HgCdSeTe in Pmm2 by RPBE+D3 (remark: doubtful: it includes the strain energy of another functional's geometry) -> formation energy -0.25 eV/atom